Calculated properties

formula	symmetry	case	functional	remark	γ_surf [J/m2]
Ga5N2P2As(11-20) slab	R3m	5.4 Å thick film	LDA	-	0.8
PtPdTe4(001) slab	P21/c	13.3 Å thick film	SevenNet-l3i5 (machine-learned potential)	-	0.1
Zr2PtNi	Amm2	(010) surface, 6.7 Å film	PET-OMat-S (machine-learned potential)	-	1.6
RbO3Br(11-20) slab	R3m	12.3 Å thick film	MACE-MPA-0 (machine-learned potential)	-	0.2
CaMoO4(001) slab	I41/a	11.1 Å thick film	PBE	doubtful: it includes the strain energy of another functional's geometry	0.4
CoNiGeSi	P4mm	(110) surface, 4.4 Å film	LDA	-	1.4
BaAu2PbO4(010) slab	C2/m	3.8 Å thick film	PBE	-	0.3
W2MoGeSi5(010) slab	Fmm2	20.4 Å thick film	LDA	-	2.7
B2 FeAl(110) slab	-	16.3 Å thick film	PBE	-	1.9
SrCuO2	Cmcm	(001) surface, 6.0 Å film	PBE	-	0.9
rutile VO2(001) slab	P42/mnm	7.1 Å thick film	SevenNet-l3i5 (machine-learned potential)	-	1.3
rock salt YBi(001) slab	-	9.4 Å thick film	PBE	doubtful: it includes the strain energy of another functional's geometry	0.5
AuInO2	R-3m	(10-10) surface, 4.8 Å film	PBEsol	-	1.4
CuInAl(110) slab	Fmmm	6.6 Å thick film	PBE	doubtful: it includes the strain energy of another functional's geometry	0.9
δ-Al3Ni2(0001) slab	P-3m1	9.8 Å thick film	EAM (force field)	-	1.4
rutile SnO2(001) slab	-	8.0 Å thick film	PBEsol	-	2.1